crystal, space group, case, experimental value, method, remark, result
rocksalt tin antimonide, "Fm-3m, cubic", structure optimized with r2SCAN, -, r2SCAN + spin-orbit coupling, "without dispersion, so weakly bound layers or chains may lie too far apart", G/A (ballistic) across (001) 0.651 ×10¹⁵ S/m²; G/A (ballistic) across (110) 0.752 ×10¹⁵ S/m²; G/A (ballistic) across (111) 0.804 ×10¹⁵ S/m²
chlorinated (-111)-oriented slab of monoclinic HfO₂ with 9.2 × 10¹⁴ chlorine atoms per cm², -, "reaction Hf(Me2amd)2* + 2 Cl* → Hf vacancy + HfCl2(Me2amd)2(g) (Me2amd = N,N'-dimethylacetamidinate) at a top Hf atom (originally bonded to 4 O and 3 Cl), periodic surface cell, 1.31 nm² in area", -, ωB97M-V//r2SCAN+rVV10, not checked against measurements; includes the strain of a crowded layer; may include a rearrangement of the surface, E_des of the etch product 2.40 eV
cubic aluminium (Al), "Fm-3m, cubic", "(701) slab, unreconstructed (100) vicinal", Al (Fm-3m): work function = 4.28 eV (clean metal electrode), DFT (PBEsol), not checked against measurements, work function Φ 4.26 eV
bare (110) face of tungsten, -, "reaction Al(iBu)3 → C12H26Al* + H* (by C-H scission; Al(iBu)3 = triisobutylaluminium), 10 Pa gas pressure, 1.48 nm² cell", -, transition-state theory on r2SCAN+rVV10, this method missed its lab check on sticking probabilities; with estimated vibrations, "Arrhenius activation energy referenced to the adsorbed state at 250 °C 0.37 eV; log10 of the frequency factor for reaction of the adsorbed molecule in s⁻¹ at 250 °C 13.5; log10 k_fwd (k_fwd in s⁻¹, adsorbed reactant) at 250 °C 10.0; decadic logarithm of the reverse reaction rate constant, k in s⁻¹, at 250 °C -1.5; base-10 logarithm of the reactive sticking coefficient, 250 °C 0.0"
"amorphous multicomponent oxide with In, Ga and Zn cations in a mole ratio of 4:1:1", -, "12 O atoms (those within 4 Å of the defect) at an O vacancy (charge +2; the missing O was bonded to 3 In and 1 Ga; nearest metals Ga at 2.1 Å, In at 2.5 Å, In at 2.5 Å, In at 2.6 Å and Zn at 2.8 Å)", -, r2SCAN meta-GGA, "not checked against measurements; a learned potential made the glass; without the cell's charged background, about 0.2 eV higher per unit of positive charge", average initial-state O 1s core-level binding energy shift relative to the same atoms in the defect-free structure 0.34 eV
clean Ge(001)-(2×1), -, "reaction P (second layer) + Ge (top layer) → P (top layer) + Ge (second layer) (direct exchange between the top two layers; the two bonded atoms swap places directly, with no adatom or vacancy to help), slab model with a 2.56 nm² lateral cell", -, r2SCAN+rVV10, not checked against measurements; its electronic state is in doubt, "energy barrier measured from an intermediate 1.54 eV; reverse activation barrier E_a(rev) 1.73 eV; overall activation energy, largest rise from any state to a later one 1.54 eV"
the reaction Al(Me-amd)(CH3)* → Al(Me-amd)* + CH3* on Al/Sc-terminated Al3Sc(111), -, "Me-amd: N,N'-dimethylacetamidinate", -, rev-vdW-DF2, this method missed its lab check, activation energy from the adsorbed reactant 1.07 eV
aluminium nitride (AlN), -, "Y on the Al site neighboring a missing Al atom, spin state with total moment 2 μB for defect charge +1 and 3 μB for defect charge 0, metastable form of the defect at charge +1", -, HISS, the same atoms are lower as another defect; may be a broken-symmetry spin state; the spin is unsure, ΔQ in the one-dimensional configuration coordinate diagram (+1/0) 2.40 amu^½ Å; largest shift in atomic position between the relaxed +1 and 0 charge states 0.19 Å
the reaction AlH3Cl* + RuCl3* → RuHCl3* + AlH2Cl* on Al-terminated RuAl(100), -, -, -, rev-vdW-DF2, this method puts whole depositions too far uphill; a bond is so stretched that an adsorbate may be little more than its pieces, energy of reaction with all species adsorbed separately -0.23 eV
monoclinic (P21/c) HfO2 with In on 12.5% of the cation sites and Ta on 12.5% of the cation sites, -, "stress-free, one quasi-random Hf24In4Ta4O64 cell", -, HSE06 on r2SCAN+rVV10 geometries, not checked against measurements, theoretical band-gap energy (counting any defect levels) 5.01 eV
gaseous BH, -, name: boron monohydride, -, binary-encounter-Bethe (BEB) theory on Hartree-Fock orbitals with an ωB97M-V threshold, not checked against measurements, electron-impact ionisation rate coefficient for Maxwellian electrons at kT = 2 eV 1.7e-16 m³/s; electron-impact ionisation rate coefficient for Maxwellian electrons at kT = 3 eV 1.1e-15 m³/s; electron-impact ionisation rate coefficient for Maxwellian electrons at kT = 5 eV 6e-15 m³/s; electron-impact ionisation rate coefficient for Maxwellian electrons at kT = 10 eV 2.6e-14 m³/s
the reactant complex of the gas-phase protolysis IrF6 + N2H4 → Ir(NH2NH)F5 + HF, -, quartet, -, ωB97M-V//ωB97X-D3(BJ), not checked against measurements; strong spin-orbit coupling is left out, relative enthalpy at 298 K (vs. separated reactants) -226.4 kJ mol⁻¹
ZnInGaO4, R3m, "Si on Zn's site, ordered model, charge +2, no free-carrier scattering, 1e20 defects/cm³", -, PBEsol (partly with r2SCAN force constants) + T-matrix and Boltzmann transport, "the same calculation in r2SCAN missed its lab check on dopants that give free carriers; the defect's scattering is probably a little low; the real, disordered material conducts heat much less well", 300 K lattice thermal conductivity k_⊥c 19.1 W/(m K); κ_ph(300 K) along c 13.9 W/(m K)
clean CoSi₂(111) with the surface stacking sequence Si/Co/Si, -, "surface Si atom (bonded to 3 Co and 2 Si, and to I of the adsorbate; level with the adsorbate-free surface's top heavy atom) beside reacted HI (split into I (on Co and Si) and H (on Co)), 0.91 nm⁻² coverage", -, r2SCAN+rVV10, other products may be lower, shortest Si–Co bond length 2.20 Å; d_max(Si–Co) 2.29 Å; smallest bonded Si–Si distance 2.60 Å; d_max(Si–Si) 2.61 Å; Si(surface)-I(adsorbate) bond distance 2.72 Å
an O vacancy near the interface of amorphous Al2O3 on amorphous InGa3Zn2O8, -, "0.8 Å into the amorphous InGa3Zn2O8 from interface 2, at a site bonded to 1 Al + 2 Ga", -, TASK, one site in one model; one charge is only metastable; the glass itself may hold the carrier; a lower structure may be missing; the same calculation in HSE06 missed its lab check, defect level (+2/0) above E_V of a-InGa₃Zn₂O₈ 2.90 eV
adsorbed palladium cluster of 3 atoms on clean TiN(100), -, "adsorption only, no surface reaction", -, r2SCAN+rVV10, this method missed its lab check, energy of the heaped or upright form less the flat-lying form 0.30 eV
the gas-phase dissociative electron attachment e⁻ + SnH2Et → SnHEt + H⁻, -, -, -, PBE0-D3(BJ)//ωB97X-D3(BJ), not checked against measurements, thermochemical threshold at 0 K 1.43 eV
Al3Ti, I4/mmm, "interstitial C, D022 structure", -, LAK + defect scattering theory, not checked against measurements, orientationally averaged specific residual resistivity (dilute limit) 4.76 μΩ cm per at.%
gas-phase reaction Zn(OiPr)2 → Zn(OiPr) + OiPr, -, -, -, a collision-limit estimate on ωB97M(2)//PBE0-D3(BJ), not checked against measurements, log10 of an upper bound on the high-pressure rate constant in s⁻¹ at 200 °C -20.6; log10 of an upper bound on the high-pressure rate constant in s⁻¹ at 300 °C -13.5; log10 of an upper bound on the high-pressure rate constant in s⁻¹ at 400 °C -8.5
an isolated pair of neutral Cu and Br atoms, -, "lowest electronic state found, head-on collision, by centre-of-mass energy", -, scalar-relativistic ωB97M-V, not checked against measurements, r_min at 1000 eV 0.581 Å; r_min at 3000 eV 0.4042 Å
cubic aluminum monophosphide, -, "H at an interstitial site, net charge +1 e", -, DFT (PBEsol), "rough, as it relaxed to another structure than r2SCAN's; that move may be an artifact of one k-point", nearest-neighbor H–P distance 1.45 Å; nearest-neighbor H–Al distance 1.88 Å; H–P distance to the 2nd nearest P atom 2.85 Å; d(H–Al) for the 2nd–3rd nearest Al atoms 2.91 Å
bare rutile SnO2(110), -, "ordered monolayer of the thiol C12H26S (R-SH → RS* + H*, R = dodecyl, H* on a surface anion)", -, rev-vdW-DF2, "this kind of calculation missed its lab check; sensitive to the slab's thickness; at one density or more, the slab's gap closes, so charge may pass between its sides", "optimal packing density among 2.33, 3.11 and 4.66 (lowest energy per molecule) 2.33 molecules/nm²"
isolated Br⁰–Br⁰ atom pair, -, "zero of energy at infinitely separated atoms, lowest electronic state obtained", -, scalar-relativistic ωB97M-V, not checked against measurements, pair potential V(r) at r = 0.7 Å 616.0 eV; pair potential V(r) at r = 0.8 Å 370.0 eV; pair potential V(r) at r = 0.9 Å 235.3 eV; pair potential V(r) at r = 1 Å 154.7 eV; pair potential V(r) at r = 1.1 Å 102.6 eV; pair potential V(r) at r = 1.2 Å 67.60 eV
elemental silicon (Si), -, "C substitutional neighboring N at an interstitial site, charge 0, spin 1/2, about C1 symmetry, nucleus: Si with 4 Si at 2.36 to 2.44 Å, 5.74 Å from the atom with the most spin", -, HSE06 hybrid DFT, -, net spin within the atom's Voronoi cell 0.045 electrons; PAW-sphere s spin population of the atom 0.007 electrons; integrated p spin density inside the atomic PAW sphere 0.016 electrons
the reaction CCHCHCC* → CHCHC* + C2* on Ru(10-15), -, -, -, harmonic transition-state theory on optB88-vdW//rev-vdW-DF2, the same calculation in rev-vdW-DF2 missed its lab check on barriers, "log10 of the forward rate coefficient in s⁻¹ at 200 °C 3.6; log10 of the forward rate coefficient in s⁻¹ at 300 °C 5.3; log10 of the forward rate coefficient in s⁻¹ at 400 °C 6.5; log10 of the reverse rate constant in s⁻¹ at 300 °C, per site at unit coverages 2.6"
an isolated pair of neutral Ar and Fe atoms, -, "lowest electronic state found, head-on collision, by centre-of-mass energy", -, scalar-relativistic PBE0, not checked against measurements, r_min at 1000 eV 0.4834 Å; r_min at 3000 eV 0.3241 Å
HfO₂/Ge(001) interface with a nearby oxygen vacancy, -, "interface 2 (bottom Ge(001) face against a-HfO₂), d = 5.8 Å into the HfO₂, site bonded to 4 Hf atoms", -, r2SCAN meta-GGA, one site in one model; shallow levels aren't counted; includes a wider rearrangement of the stack; a lower structure may be missing, stable charge q for E_V ≤ E_F ≤ E_C of Ge 2 e
orthorhombic CaPdIn, "Pnma, orthorhombic", "r²SCAN meta-GGA geometry, axes labelled c, a, b from longest to shortest", -, LAK + Boltzmann transport with a constant mean free path, not checked against measurements, "transverse ordinary magnetoresistance Δρ/ρ_0 (three-axis mean, B × mean free path = 100 T·nm) 3.3 %; transverse ordinary magnetoresistance Δρ/ρ_0 (three-axis mean, B × mean free path = 1000 T·nm) 68 %; relative resistivity change from orbital motion in a longitudinal magnetic field, averaged over three axes at Bℓ = 100 T nm 1.7 %; relative resistivity change from orbital motion in a longitudinal magnetic field, averaged over three axes at Bℓ = 1000 T nm 25 %"
decomposition of chemisorbed or physisorbed CH₃CH to surface-bound CH₂CH and H on Co/Si-terminated CoSi(100), -, -, -, r2SCAN+rVV10//rev-vdW-DF2, not checked against measurements; the slab's lower magnetic state isn't used, energy of reaction with all species adsorbed separately -0.05 eV
baddeleyite (zirconium oxide), -, "C at an interstitial site, lowest-energy structure taken separately for each charge", -, DD-r2SCAN, not checked against measurements, "defect relaxation volume in charge state +2 at E_F = E_VBM 4.2 Å³; Ω_rel for q = +2 with E_F at the conduction-band minimum 4.8 Å³; change in formation energy per unit tensile biaxial strain in the (001) plane for charge state +2 with the Fermi level at the valence band maximum -110 meV/%; strain sensitivity of the charged-state formation energy at the VBM, q = +2, uniaxial tensile stress along [100], signed per unit tensile strain 16 meV/%"
gas-phase reaction CH3N(CH3)CHO → CH3N(CH2)CHO + H, -, -, -, a collision-limit estimate on PBE0-D3(BJ) with Lindemann falloff, not checked against measurements, "common logarithm of an upper bound to k in s⁻¹ at 300 °C, N₂ bath gas at 100 Pa -17.4"
silver–antimony neutral-atom pair in isolation, -, "lowest-lying state found, unrestricted orbitals", -, scalar-relativistic r2SCAN, -, S² expectation value at an internuclear distance of 0.35 Å 2.02; S² expectation value at an internuclear distance of 0.4 Å 2.02; S² expectation value at an internuclear distance of 0.45 Å 2.01; S² expectation value at an internuclear distance of 0.5 Å 1.00; S² expectation value at an internuclear distance of 0.6 Å 0.00; S² expectation value at an internuclear distance of 0.7 Å 0.00